Simulation summary

crystal & symmetry & theory & remark & heat of formation [eV per atom] \\
\hline
NiPtCu$_{8}$ & No. 83 & PET-OMat-S (machine-learned potential) & - & -0.04 \\
ordered CdGe$_{0.5}$Si$_{0.5}$Sb$_{2}$ & No. 82 & LDA & doubtful: it includes the strain energy of another functional's geometry & 0.08 \\
Ca$_{6}$Si$_{2}$SO & No. 12 & PBEsol & - & -1.25 \\
RuCu4 & I4/mmm & r²SCAN+SOC & - & 0.14 \\